Computed values

compound & case & functional & remark & result \\
\hline
cleavage of the Ge–Ge bond in Ge(GeH$_3$)(OH)$_2$-GeH$_3$ (Ge cluster model) by HF in aqueous solution & 3 further explicit waters, etchant at 1 mol/L, associative path & r²SCAN-D4/SMD//B3LYP-D4 & this method missed its lab check; ωB97M-V's barriers for Ge and SiGe are far above those from measured etch rates & maximum Gibbs energy rise from the reactants or any minimum to a later transition state at 25 °C 120.7 kJ mol⁻¹; log10 of the reaction rate per bond in 1/s from the Eyring equation at 25 °C with 1 M etchant -8.3 \\
the aqueous cleavage of the Si-H bond of Si(GeH3)2(OH)-H (a cluster model of SiGe) by F⁻ & 3 further explicit waters, etchant at 1 mol/L, associative path & r²SCAN-D4/SMD//B3LYP-D4 & this method missed its lab check; rough, as its top isn't a saddle & maximum Gibbs energy rise from the reactants or any minimum to a later transition state at 25 °C 78.5 kJ mol⁻¹; log10 of the reaction rate per bond in 1/s from the Eyring equation at 25 °C with 1 M etchant -1.0 \\
Sc–O hydrolysis (cluster: ScF$_2$(H$_2$O)-OSc(OH)$_2$(H$_2$O), model for: Sc$_2$O$_3$, reagent and solvent: water) & 3 further explicit waters, in pure water, hydrolysis & PBE0-D3(BJ)/SMD//B3LYP-D4 & this method missed its lab check; the metal has fewer neighbors than in many solids, so may react far more easily than its film; the metal may hold too few waters; ωB97M-V's barriers on metals are below measured ones; forms with a further bridge, which can be much lower, were left out & maximum Gibbs energy rise from the reactants or any minimum to a later transition state at 25 °C 46.3 kJ mol⁻¹; log10(k$_{Eyring}$/s⁻¹) per bond at 25 °C in pure water 4.7 \\
aqueous cleavage of the Si-H bond of Si(OH)-H on an edge of a ten-atom cage cut from silicon and capped with H, as on a (100) face (a cluster model of silicon) by F⁻ & 3 further explicit waters, etchant at 1 mol/L, associative path & ωB97M-V/C-PCM//B3LYP-D4 & this method missed its lab check & maximum Gibbs energy rise from the reactants or any minimum to a later transition state at 25 °C 80.0 kJ mol⁻¹; log10 of the reaction rate per bond in 1/s from the Eyring equation at 25 °C with 1 M etchant -1.2 \\
aqueous oxidation of the Si-Si bond of SiH(OH)-Si on an edge of a ten-atom cage cut from silicon and capped with H, as on a (100) face (a cluster model of silicon) by peracetic acid & 3 further explicit waters, etchant at 1 mol/L, an alternative to the lowest path found, multistep oxidation & r²SCAN-D4/SMD//B3LYP-D4 & this method missed its lab check & maximum Gibbs energy rise from the reactants or any minimum to a later transition state at 25 °C 58.1 kJ mol⁻¹ \\
Si–N bond-breaking reaction of water, assisted by H$_3$PO$_4$, with the Si(OH)-NH corner unit of a silicon nitride model cage (Si$_4$(NH)$_6$, remaining corners bearing H) in aqueous medium & 3 further explicit waters, etchant at 1 mol/L, associative path & PBE0-D3(BJ)/SMD//B3LYP-D4 & this method missed its lab check; ωB97M-V's Si-N barriers are far below those from measured etch rates & maximum Gibbs energy rise from the reactants or any minimum to a later transition state at 25 °C 54.2 kJ mol⁻¹; log10 of the reaction rate per bond in 1/s from the Eyring equation at 25 °C with 1 M etchant 3.3 \\
Ge-Ge bond cleavage in Ge(GeH$_3$)$_3$-GeH$_3$ (a cluster model of germanium) by HF$_2$⁻ in aqueous solution & 3 further explicit waters, etchant at 1 mol/L, direct path with no adduct & ωB97M-V/SMD//B3LYP-D4 & this method missed its lab check; ωB97M-V's barriers for Ge and SiGe are far above those from measured etch rates & maximum Gibbs energy rise from the reactants or any minimum to a later transition state at 25 °C 169.6 kJ mol⁻¹; log10 of the reaction rate per bond in 1/s from the Eyring equation at 25 °C with 1 M etchant -16.9; Eyring log(k$_2$/M⁻¹ s⁻¹) per bond at 25 °C and infinite dilution -16.9 \\
the aqueous cleavage of the In-O bond of In(OH)2(H2O)-OZn(OH)(H2O)2 (a cluster model of an oxide of In, Ga, Zn or Sn, such as IGZO or ITO) by F⁻ & 3 further explicit waters, etchant at 1 mol/L, a path on which the metal first binds the new group & ωB97M-V/SMD//B3LYP-D4 & this method missed its lab check; the metal has fewer neighbors than in many solids, so may react far more easily than its film; the metal may hold too few waters; ωB97M-V's barriers on metals are below measured ones; forms with a further bridge, which can be much lower, were left out & maximum Gibbs energy rise from the reactants or any minimum to a later transition state at 25 °C 37.8 kJ mol⁻¹; log10 of the reaction rate per bond in 1/s from the Eyring equation at 25 °C with 1 M etchant 6.2 \\
HF$_2$⁻ attack on cluster-modeled low-k organosilicate (Si(CH$_3$)(OH)$_2$-OSi(OH)$_3$) in water with Si-O bond rupture & 3 further explicit waters, etchant at 1 mol/L, associative path & r²SCAN-D4/SMD//B3LYP-D4 & this method missed its lab check & maximum Gibbs energy rise from the reactants or any minimum to a later transition state at 25 °C 53.1 kJ mol⁻¹; log10 of the reaction rate per bond in 1/s from the Eyring equation at 25 °C with 1 M etchant 3.5 \\
the aqueous cleavage of the Si-Si bond of SiH2(OH)-SiH2SiH3 (a cluster model of silicon) by HF2⁻ & 3 further explicit waters, etchant at 1 mol/L, associative path & ωB97M-V/SMD//B3LYP-D4 & this method missed its lab check & maximum Gibbs energy rise from the reactants or any minimum to a later transition state at 25 °C 53.1 kJ mol⁻¹; log10 of the reaction rate per bond in 1/s from the Eyring equation at 25 °C with 1 M etchant 3.5; Eyring log(k$_2$/M⁻¹ s⁻¹) per bond at 25 °C and infinite dilution 3.5 \\
aqueous oxidation of the Si-Si bond of Si(OSiH3)2(SiH3)-SiH3 (a cluster model of silicon under its native oxide) by H2O2 & 3 further explicit waters, etchant at 1 mol/L, multistep oxidation & ωB97M-V/SMD//B3LYP-D4 & this method missed its lab check & maximum Gibbs energy rise from the reactants or any minimum to a later transition state at 25 °C 102.3 kJ mol⁻¹; log10 of the reaction rate per bond in 1/s from the Eyring equation at 25 °C with 1 M etchant -5.1; Eyring log(k$_2$/M⁻¹ s⁻¹) per bond at 25 °C and infinite dilution -5.1 \\
reaction Ge(SiH$_3$)$_2$(OH)-H + F⁻ (Ge-H cleavage, aqueous, SiGe cluster model) & 3 further explicit waters, etchant at 1 mol/L, associative path & LC-ωPBE-D3(BJ)/SMD//B3LYP-D4 & this method missed its lab check; ωB97M-V's barriers for Ge and SiGe are far above those from measured etch rates & maximum Gibbs energy rise from the reactants or any minimum to a later transition state at 25 °C 153.4 kJ mol⁻¹; log10 of the reaction rate per bond in 1/s from the Eyring equation at 25 °C with 1 M etchant -14.1 \\
aqueous cleavage of the Ga-O bond of Ga(OH)2(H2O)-OSn(OH)3 (a cluster model of an oxide of In, Ga, Zn or Sn, such as IGZO or ITO) by HF with H3O⁺ & 3 further explicit waters, etchant at 1 mol/L, its parts already together, a path on which the metal first binds the new group & ωB97M-V/SMD//B3LYP-D4 & this method missed its lab check; the metal has fewer neighbors than in many solids, so may react far more easily than its film; the metal may hold too few waters; ωB97M-V's barriers on metals are below measured ones; forms with a further bridge, which can be much lower, were left out & maximum Gibbs energy rise from the reactants or any minimum to a later transition state at 25 °C 27.1 kJ mol⁻¹; log10 of the reaction rate per bond in 1/s from the Eyring equation at 25 °C with the preassociated etchant complex at 1 M 8.1 \\
cleavage of the Si–Sn bond by aqueous F⁻ in the SiF$_3$-SnH$_3$ cluster model of SiGeSn & 3 further explicit waters, etchant at 1 mol/L, associative path & ωB97M-V/SMD//B3LYP-D4 & this method missed its lab check; rough, as its top isn't a saddle & maximum Gibbs energy rise from the reactants or any minimum to a later transition state at 25 °C 28.2 kJ mol⁻¹; log10 of the reaction rate per bond in 1/s from the Eyring equation at 25 °C with 1 M etchant 7.9; Eyring log(k$_2$/M⁻¹ s⁻¹) per bond at 25 °C and infinite dilution 7.9 \\
the aqueous cleavage of the Si-H bond of Si(SiH3)F2-H (a cluster model of silicon) by HF & 3 further explicit waters, etchant at 1 mol/L, associative path & ωB97M-V/C-PCM//B3LYP-D4 & this method missed its lab check & maximum Gibbs energy rise from the reactants or any minimum to a later transition state at 25 °C 57.8 kJ mol⁻¹; log10 of the reaction rate per bond in 1/s from the Eyring equation at 25 °C with 1 M etchant 2.7 \\
Sn–N bond cleavage in Sn(OH)$_3$-NHSn(OH)$_3$ (a cluster model of an oxidized tin nitride surface) by HCl in aqueous solution & 3 further explicit waters, etchant at 1 mol/L, its parts already together, a path on which the metal first binds the new group & ωB97M-V/C-PCM//B3LYP-D4 & this method missed its lab check; the metal has fewer neighbors than in many solids, so may react far more easily than its film; the metal may hold too few waters; ωB97M-V's barriers on metals are below measured ones; forms with a further bridge, which can be much lower, were left out & maximum Gibbs energy rise from the reactants or any minimum to a later transition state at 25 °C 53.6 kJ mol⁻¹; log10 of the reaction rate per bond in 1/s from the Eyring equation at 25 °C with the preassociated etchant complex at 1 M 3.4 \\